Calculated properties

rev-vdW-DF2//r2SCAN+rVV10 run on clean ruthenium (0001) surface, reaction [C4H9N]H* + Ru(EtCp)2 → [C4H9N]Ru(EtCp)* + EtCpH (Ru(EtCp)2 = bis(ethylcyclopentadienyl)ruthenium) at a full inhibitor layer of butylamine (bound by BuNH2 → C4H10N* + ½ H2; 2.5 per nm²), 1.57 nm² supercell (remark: not checked against measurements; the separated products may be too high) finished: overall reaction energy, separated reactants to separated products = 2.38 eV